DFT results

When O-deficient site (V_O) with 2 F added, close to the a-SiO₂/a-InGaZnO₄ interface (3.3 Å deep in a-InGaZnO₄, measured from interface 1) is calculated with HSE06 (remark: one site in one model), the spin-only total magnetic moment of the supercell, charge state 0 is 0.00 μB.
When substitutional Cl at the O site in low-density amorphous InGaZnO₄ (ρ = 5.53 g/cm³) (site-averaged, E_F at the CBM, relative to ½Cl₂ and ½O₂) is calculated with r²SCAN (remark: a learned potential made the glass; not checked against measurements; some of its traps are shallow in r2SCAN, and may ionise in a larger cell), the E_f (q = -1) is 2.36 eV.
When NH2 adsorbed on Ru(0001) precovered with 1.3 dmbd per nm² (1.59 nm² cell, dmbd: 2,3-dimethylbutadiene) is calculated with rev-vdW-DF2, the net atoms-in-molecules (AIM) charge of the adsorbate is -0.35 e, the ΔΦ (after minus before adsorption) is -0.24 eV and the highest adsorbate normal-mode frequency (harmonic approximation) is 3405 cm-1.
We ran HSE06 on r²SCAN geometries on an In atom (with a share of the trapped electrons; neighbours O at 2.17, 2.18, 2.18 and 2.28 Å; nearest metal Zn at 2.86 Å; 1.93 Å from the defect) at an O vacancy (charge 0; the missing O was bonded to 2 In and 2 Zn; nearest metals Zn at 1.6 Å, Zn at 1.8 Å, In at 1.9 Å, In at 2.8 Å and Zn at 2.9 Å) in amorphous In-Zn-O with In:Zn = 1:3 (remark: such values missed their lab check, which had only other elements; a learned potential made the glass) and found that its ¹¹⁵In nuclear quadrupole coupling constant (C_Q) is -117 MHz and its quadrupolar asymmetry parameter η_Q is 0.84.
We ran r²SCAN + Boltzmann transport with a constant mean free path on cubic Lu₃SnC [Pm-3m] (after r2SCAN structural relaxation) (remark: this method missed its lab check) and found that its single-band carrier concentration at 295 K from the absolute value of the mean R_H is 0.972 ×10²² cm⁻³ and its μ_H(295 K) per nm of mean free path is 3.11 cm² V⁻¹ s⁻¹.
We ran harmonic transition-state theory on optB88-vdW//rev-vdW-DF2 on Cl atom transfer from adsorbed SiCl₃CH₃ to the Si-terminated C54-TiSi₂(111) surface, leaving SiCl₂CH₃* (remark: the same calculation in rev-vdW-DF2 missed its lab check on barriers) and found that its log10 of the forward rate coefficient in s⁻¹ at 200 °C is 4.1, its log10 of the forward rate coefficient in s⁻¹ at 300 °C is 5.5, its log10 of the forward rate coefficient in s⁻¹ at 400 °C is 6.5, its log10(k_rev/s⁻¹) at 300 °C, per site at unit coverages is 2.5 and its log10 of the reaction probability per incident gas molecule at 300 °C is -6.6.
We ran r²SCAN on a substitutional nitrogen impurity (N_O) in amorphous In-Ga-Zn-O of composition In:Ga:Zn = 5:1:6 (charge 0, with N bonded to Zn at 2.00 Å, In at 2.09 Å, Zn at 2.10 Å, In at 2.36 Å) (remark: a learned potential made the glass) and found that its net Bader charge of that nitrogen atom is -1.13 e.
We ran r²SCAN-D4//ωB97X-D3(BJ) on the gas-phase ion-pair formation e⁻ + IrCp(CO)(SMe2) → IrCp(CO)⁻ + Me2S⁺ + e⁻ (remark: not checked against measurements) and found that its thermodynamic threshold energy at 0 K is 8.92 eV.